DFT results

Cl on O's site in amorphous In-Ga-Zn oxide (In:Ga:Zn = 1:4:1), at an O site originally bonded to Zn at 1.96 Å, Zn at 1.98 Å, Ga at 2.02 Å, In at 2.17 Å, Fermi level at the conduction band minimum, against ½Cl2 and ½O2 by r²SCAN (remark: a learned potential made the glass; not checked against measurements; one site in one model) => formation energy (charge +1) 2.14 eV
AlHCp adsorbed on Al-terminated γ-TiAl(110) by r2SCAN+rVV10//rev-vdW-DF2 (remark: the same calculation in rev-vdW-DF2 missed its lab check; the slab's lower magnetic state isn't used) => formation energy (against Al(s), CH4(g) and H2(g)) 5.22 eV
O_i in a-In-Ga-Zn-O (In:Ga:Zn = 2:3:1), site-averaged, Fermi level at the conduction band minimum (n-type limit), ½O2 reference by DD-PBE0 (remark: a learned potential made the glass; not checked against measurements, and a related check on crystals missed) => formation energy (charge 0) 1.01 eV, formation energy (charge -2) -2.05 eV
Ir(111) with adsorbed Ir(CH2CHCH2)2(CH2CHCH) by optB88-vdW//rev-vdW-DF2 (remark: the same calculation in rev-vdW-DF2 missed its lab check) => formation energy (against Ir(s), CH4(g) and H2(g)) 7.18 eV